| crystal | symmetry | system | functional | remark | result |
|---|---|---|---|---|---|
| cadmium telluride CdTe | F$\bar{4}$3m, No. 216 | extrinsic-type stacking fault on the (111) plane | LDA on r2SCAN geometries | not checked against measurements | planar fault energy 14.3 mJ/m² |
| intrinsic SF on (111) in a disordered face-centred cubic Cu$_{0.917}$Pt$_{0.083}$ alloy | - | segregation not included | r2SCAN | this method missed its lab check | fault energy γ 64.4 mJ/m² |
| C | Fd$\bar{3}$m, No. 227 | (111) intrinsic stacking fault, hole concentration 2×10²⁰ cm⁻³ | r2SCAN | not checked against measurements | planar fault energy 293 mJ/m² |
| zinc sulfide ZnS | P6$_3$mc, No. 186 | prismatic stacking fault (PSF) on the (11$\bar{2}$0) plane, displacement vector 1/2[1$\bar{1}$01] | LDA on r2SCAN geometries | not checked against measurements | planar fault energy 418 mJ/m² |